First-principles data

At the ωB97M-V//ωB97X-D3(BJ) level, the polar dissociation of an isolated RuO2H molecule to RuO2⁺ and H⁻ by electron impact (remark: not checked against measurements) shows a thermodynamic energy threshold E_thr at 0 K of 11.75 eV. According to DFT (PBEsol), perovskite SrTiO3 ((110) film at +2% biaxial strain, space group Cc, pseudocubic axes a ≤ b) (remark: not checked against measurements; omits the quantum motion that keeps real SrTiO3 non-polar) has an avg. Ti polar shift ∥ a of 0.077 Å, an average Ti polar off-centering along b of 0.077 Å and a site-averaged Ti polar displacement δc of 0.111 Å. At the optB88-vdW//r2SCAN+rVV10 level, Mo(CO)6 adsorbed on a full inhibitor layer of butylphosphonic acid (bound by BuPO3H2 + OH* → PC4H10O3* + H2O; 3.4 per nm²), less one molecule per cell, on amorphous SiO2 with 4.1 OH per nm² (1.45 nm² cell) (remark: not checked against measurements; one patch of a glass that a learned potential made; the slab has a lower form) shows a molecular adsorption energy (negative if bound) of -1.26 eV. According to PBE0-D3(BJ), the gas-phase reaction NiF → Ni + F has a Ni-F bond length to the leaving ligand in the reactant of 1.731 Å, a total Wiberg-Mayer bond index to the leaving ligand of 0.58, a relaxed force constant of the bond that breaks of 349 N/m, a Q_Bader(L), L = leaving ligand, reactant geometry of -0.69 e and an electronic dissociation energy to frozen fragments of 412 kJ/mol.